{"formula": "HfV4Mo", "sg": "F-43m", "xc": "r2SCAN", "Hf 5d electron count per atom (filled states)": 3.1, "occupied Hf 5d band center relative to the Fermi level [eV]": -1.39, "V 3d electron count per atom (filled states)": 4.0, "occupied V 3d band center relative to the Fermi level [eV]": -1.15, "Mo 4d electron count per atom (filled states)": 5.3, "occupied Mo 4d band center relative to the Fermi level [eV]": -1.46}
{"formula": "CrBON", "sg": "Pmc2₁", "xc": "r2SCAN", "Cr 3d electron count per atom (filled states)": 4.6, "Cr 3d-band center vs. VBM (occupied states) [eV]": -2.22, "B 2p electron count per atom (filled states)": 1.2, "B 2p-band center vs. VBM (occupied states) [eV]": -7.32, "O 2p electron count per atom (filled states)": 4.9, "O 2p-band center vs. VBM (occupied states) [eV]": -6.51}
{"formula": "AgIrZr₄", "sg": "P4/mmm", "xc": "r2SCAN", "Zr 4d electron count per atom (filled states)": 3.1, "occupied Zr 4d band center relative to the Fermi level [eV]": -1.74, "Ir 5d electron count per atom (filled states)": 8.0, "occupied Ir 5d band center relative to the Fermi level [eV]": -3.30, "Ag 4d electron count per atom (filled states)": 9.7, "occupied Ag 4d band center relative to the Fermi level [eV]": -5.32}
{"formula": "LuTlFr₂F₆", "sg": "Fm3̄m", "xc": "r2SCAN", "Tl 6s electron count per atom (filled states)": 1.9, "Tl 6s-band center vs. VBM (occupied states) [eV]": -2.08, "Tl 6p electron count per atom (filled states)": 0.5, "Tl 6p-band center vs. VBM (occupied states) [eV]": -3.92, "Lu 5d electron count per atom (filled states)": 1.1, "Lu 5d-band center vs. VBM (occupied states) [eV]": -3.43}
{"formula": "Co₂YGe₄", "sg": "Pnma", "xc": "r2SCAN", "Y 4d electron count per atom (filled states)": 2.4, "occupied Y 4d band center relative to the Fermi level [eV]": -3.52, "Co 3d electron count per atom (filled states)": 8.0, "occupied Co 3d band center relative to the Fermi level [eV]": -1.83, "Ge 4s electron count per atom (filled states)": 1.4, "occupied Ge 4s band center relative to the Fermi level [eV]": -8.95}
{"formula": "Ag₂Ba₈Ge", "sg": "Cm", "xc": "r2SCAN", "Ge 4p electron count per atom (filled states)": 4.4, "occupied Ge 4p band center relative to the Fermi level [eV]": -1.19}
{"formula": "ScRh2PtB", "sg": "P4/mmm", "xc": "r2SCAN", "B 2p electron count per atom (filled states)": 2.5, "occupied B 2p band center relative to the Fermi level [eV]": -5.37}
{"formula": "SrRaI₄", "sg": "R3̄m", "xc": "r2SCAN+rVV10", "I 5p electron count per atom (filled states)": 5.7, "I 5p-band center vs. VBM (occupied states) [eV]": -1.44}
{"formula": "layered perovskite MnK₂F₄", "xc": "r2SCAN+U", "K 3p electron count per atom (filled states)": 6.0, "K 3p-band center vs. VBM (occupied states) [eV]": -12.77, "Mn 3d electron count per atom (filled states)": 5.2, "Mn 3d-band center vs. VBM (occupied states) [eV]": -1.76, "F 2p electron count per atom (filled states)": 5.8, "F 2p-band center vs. VBM (occupied states) [eV]": -4.08}
{"formula": "SnScRbBr₆", "sg": "P312", "xc": "r2SCAN+rVV10", "Br 4p electron count per atom (filled states)": 5.5, "Br 4p-band center vs. VBM (occupied states) [eV]": -2.22}
{"formula": "Ni₄Mg₄Y₃", "sg": "Immm", "xc": "r2SCAN", "Y 4d electron count per atom (filled states)": 2.4, "occupied Y 4d band center relative to the Fermi level [eV]": -1.99, "Ni 3d electron count per atom (filled states)": 9.0, "occupied Ni 3d band center relative to the Fermi level [eV]": -1.67}
{"formula": "C₈H₁₁N₅O₃", "sg": "P1̄", "xc": "r2SCAN+rVV10", "N 2p electron count per atom (filled states)": 3.6, "N 2p-band center vs. VBM (occupied states) [eV]": -5.39}